Computed values

Cu2ZnGeS2TeSe [No. 1] was studied in DFT-r2SCAN, where its excess enthalpy over a mechanical mixture of C2 Cu2ZnGeS2Te2 and C2 Cu2ZnGeS2Se2 equals 7.714 meV per atom.
Cu4Zn2Ge2S4Te3Se [P1] was studied in HISS+SOC (remark: doubtful: it includes the strain energy of another functional's geometry), where its excess enthalpy over a mechanical mixture of C2 Cu2ZnGeS2Te2 and C2 Cu2ZnGeS2Se2 equals 6.959 meV per atom.